DFT results

| compound | space group | system | method | remark | result |
|---|---|---|---|---|---|
| Ca4Ir | Pm-3m | Co substituting for Ir, 1 in 8 | hybrid DFT (HSE06) | - | substitution energy E_sub 2.3 eV |
| RhPdAs | - | slab model of the (100) surface, thickness ≈ 8 Å, indices referred to the ordered cell | DFT (r2SCAN) | - | electron work function 4.6 eV |
| LaY3As4 | Cmmm, orthorhombic | - | DFT (r2SCAN) | - | cell length a 8.375 Å; unit-cell edge length b 11.84 Å; c lattice constant 4.189 Å |
| Ag5Al | - | slab model of the (10-10) surface, film thickness ca. 9 Å, Miller–Bravais indices {11-20} in the hexagonal parent, Au substitution at the outermost Ag positions | hybrid DFT (HSE06) | - | D(E) averaged from about 0.2 eV below to about 0.2 eV above E_F 0.224 states/eV per atom |
| Hf3ZrCo2 | Pmc2_1, orthorhombic | Rh dopant on a Co site (Rh_Co) (next to 5 Hf and 2 Zr), sublattice concentration 1/8 | DFT (r2SCAN) | - | D(E) averaged from about 0.4 eV below to about 0.4 eV above E_F 0.685 states/eV per atom |
| Zr2RuPtGe2 | Pmc21 | - | DFT (r2SCAN) | - | volumetric mass density 10.19 g cm⁻³; mean nearest-neighbour distance 2.608 Å; cell length a 4.033 Å; unit-cell edge length b 7.582 Å; c lattice constant 6.646 Å; average distance between Ru and its 4 nearest neighbours 2.492 Å |
| (001) CsVSe2 surface | C2/c, monoclinic | 8.0 Å slab | DFT (r2SCAN) | - | surface formation energy 0.5 J/m^2 |
| (010) In2PAs surface | Pmc2_1, orthorhombic | 7.3 Å slab | hybrid DFT (HSE06) | - | E_vac − E_VBM 5.3 eV |
| Ga2Al10As3P5Sb4 | Cm, monoclinic | - | DFT (r2SCAN) | - | volume per atom 24 Å3/atom |
| SrAu4ZnIn | I-4m2, tetragonal | - | DFT (PBEsol) | - | volume per atom 20 Å3/atom |
| CaScZn4 | F-43m, cubic | Zr dopant on a Sc site (Zr_Sc), sublattice concentration 1/4 | PET-OMat-S (machine-learned potential) | - | substitution energy E_sub 0.5 eV |
| RbGdTe4 | P4/nbm, tetragonal | - | HISS | - | theoretical max. energy gap near E_F 1.009 eV; theoretical energy separation between the highest filled and lowest empty states 1.009 eV; largest local magnetic moment (spin contribution) 7.099 Bohr magnetons |
| Cs2NaErF6 | I4/mmm, tetragonal | Rb dopant on a Cs site (Rb_Cs), sublattice concentration 1/6 | r²SCAN-L | not the ground state; doubtful: a reported test of magnetic order or of stability may not show what is said of it | theoretical max. energy gap near E_F 1.359 eV; theoretical energy separation between the highest filled and lowest empty states 0.381 eV |
| (110) CoNiZn2 surface | Fm-3m, cubic | 4.0 Å slab | PBEsol+DMFT | - | theoretical band gap 0.0 eV |
| Ni2VP3 | Pmc21 | (010) surface, 8.6 Å film | PBEsol+DMFT | - | maximum long-time d-shell magnetic moment in the paramagnetic phase 0.997 Bohr magnetons; largest instantaneous d-shell magnetic moment 2.049 Bohr magnetons; quasiparticle mass enhancement factor m*/m_b 1.826 |
| CdGa2Se2Te2 | P1 | neutral Ga vacancy (site 2 of 2), 35-atom cell, from the pure elements | hybrid DFT (HSE06) | doubtful: it includes the strain energy of another functional's geometry | ΔE_f 3.4 eV |
| CsCu2Cl2I | P2_1/m, monoclinic | neutral Cl interstitial (Cl_i), 24 atoms per supercell | DFT (PBEsol) | doubtful | net spin magnetic moment per cell 0.330 Bohr magnetons; largest local magnetic moment (spin contribution) 0.062 Bohr magnetons |
| Ru4Co | - | slab model of the (0001) surface, parent-cubic {111} orientation, thickness of about 11 Å, with replacement of the outermost ruthenium by iron | DFT (r2SCAN) | doubtful | electron work function 4.7 eV |
| copper(II) metasilicate | Pmma, orthorhombic | - | DD-r²SCANH | not the ground state | theoretical energy separation between the highest filled and lowest empty states 5.450 eV; largest local magnetic moment (spin contribution) 0.783 Bohr magnetons |
| (100) Cs2VOF5 surface | I4mm, tetragonal | 12.4 Å slab | optPBE-vdW | - | electron affinity χ 5.1 eV |
| Zr3CN | R3m | - | r²SCAN+D3(BJ) | - | D(E) averaged from about 0.4 eV below to about 0.4 eV above E_F 0.505 states/eV per atom |
| triniobium octabromide | - | W dopant on a Nb site (W_Nb) in a sheet, sublattice concentration 1/9 | DFT (r2SCAN) | - | electron work function 4.5 eV |
| CsK2CdF5 | Immm, orthorhombic | - | DFT (PBEsol) | - | θ_D from elastic constants 245.8 K |
| Pt3Cu | Cmmm | - | r²SCAN+SOC | - | D(E) averaged from about 0.4 eV below to about 0.4 eV above E_F 0.849 states/eV per atom |
| (001) Ti2Au surface | I4/mmm, tetragonal | 22.3 Å slab | hybrid DFT (HSE06) | - | D(E) averaged from about 0.2 eV below to about 0.2 eV above E_F 0.764 states/eV per atom |
| EuAgP | P6_3/mmc, hexagonal | neutral N interstitial (N_i), 24 atoms per supercell | DFT (PBEsol) | - | spin polarization near the Fermi level 97.64 %; net spin magnetic moment per cell 54.97 Bohr magnetons; largest local magnetic moment (spin contribution) 6.772 Bohr magnetons |
| CuAsO4 | I-4, tetragonal | - | vdW-DF-cx | - | theoretical max. energy gap near E_F 2.521 eV; theoretical energy separation between the highest filled and lowest empty states 0.618 eV |
| (110) TiNb2Mo3 surface | P4/mmm, tetragonal | 4.5 Å slab | PET-OMat-S (machine-learned potential) | - | surface formation energy 2.3 J/m^2 |
| Zr2TaWSi2 | Pmn2_1, orthorhombic | - | BLYP | doubtful: it includes the strain energy of another functional's geometry | E_f -0.6 eV atom⁻¹ |
| BaInVF6 | P3m1, trigonal | neutral He interstitial (He_i), 27 atoms per supercell | r²SCAN0 | - | theoretical max. energy gap near E_F 4.109 eV; theoretical energy separation between the highest filled and lowest empty states 4.109 eV; net spin magnetic moment per cell 6 Bohr magnetons; largest local magnetic moment (spin contribution) 1.866 Bohr magnetons |
| Mo2Ga2C | P6_3/mmc, hexagonal | - | DFT-LDA | - | E_f -0.2 eV atom⁻¹ |
| α-PbO2-type germanium(IV) oxide | - | Pd dopant on a Ge site (Pd_Ge), sublattice concentration 1/8 | hybrid DFT (HSE06) | - | cell length a 4.315 Å; unit-cell edge length b 5.340 Å; c lattice constant 4.809 Å; average nearest-neighbor distance at the 6-coordinate dopant site 1.958 Å; change in average atomic volume 1.638 % |